First-principles data

| compound | case | functional | remark | result |
|---|---|---|---|---|
| H adatom on CsCl-type RuSi(110) with a mixed Ru/Si termination and a preadsorbed P coverage of 6.2 nm⁻² | surface cell area 0.97 nm² | RPBE//rev-vdW-DF2 | the same calculation in rev-vdW-DF2 missed its lab check on clean surfaces | formation energy w.r.t. H2 gas 0.08 eV; change in E_ads with respect to the pristine surface (positive = less strongly bound) 0.17 eV |
| C2H5_ad on the ruthenium (0001) facet already bearing Cp ligands at a surface density of 1.9 nm⁻² | surface cell area 1.59 nm² | rev-vdW-DF2 | this method missed its lab check on clean surfaces | formation energy w.r.t. CH4(g) + H2(g) 0.98 eV |
| interstitial H near the interface of GeO2 on Ge(111) | 2.9 Å into the Ge from interface 1, bonded to 1 Ge at charge +1, bonded to 1 Ge at charge -1, Fermi level at the VBM of Ge, against H2 molecules | HSE06 | one site in one model; its depth differs with its charge; not checked against measurements | ΔE_f, charge state +1 0.86 eV |
| O interstitial in amorphous In-Ga-O (In:Ga = 2:1) | relative to (1/2)O2 with E_F at the CB minimum, site whose relaxed q = 0 state is a peroxy group, bonds in Å: first O to Ga 1.92 and In 2.18, second O to In 2.15 and 2.26 | HSE06 | a learned potential made the glass; not checked against measurements, and a related check on crystals missed; one site in one model | ΔE_f (charge 0) 0.90 eV; ΔE_f (charge -2) -0.69 eV |
| C2H5 adsorbed on the (111) face of rhodium after preadsorption of 1.9 C5H4CH3 groups per nm² | surface cell area 1.57 nm² | r2SCAN+rVV10//rev-vdW-DF2 | the same calculation in rev-vdW-DF2 missed its lab check on clean surfaces; the slab's lower magnetic state isn't used | formation energy w.r.t. CH4(g) + H2(g) 1.04 eV |
| substitutional Mo on an Al site near the amorphous Al2O3/amorphous InGaZnO4 interface | 0.6 Å into the amorphous Al2O3 from interface 2, at a site bonded to 4 O, Fermi level at the VBM of amorphous InGaZnO4, against bcc Mo and fcc Al | HSE06 | one site in one model; not converged with the cell's size; a hybrid's energy for a metal is a doubtful reference; not checked against measurements | ΔE_f, charge state +1 1.95 eV |
| CH3C(CH)CH3 on aluminum-terminated D0₂₃-structured ZrAl3(110) | - | rev-vdW-DF2 | this method missed its lab check | formation energy w.r.t. CH4(g) + H2(g) 2.75 eV |
| H adatom on Al/Rh-terminated RhAl(110) with 3.0 AlCl per nm² preadsorbed | surface cell area 1.01 nm² | optB88-vdW//rev-vdW-DF2 | the same calculation in rev-vdW-DF2 missed its lab check on clean surfaces; the search may have missed a lower arrangement of the layer | formation energy w.r.t. H2 gas -0.36 eV; change in E_ads with respect to the pristine surface (positive = less strongly bound) 0.07 eV |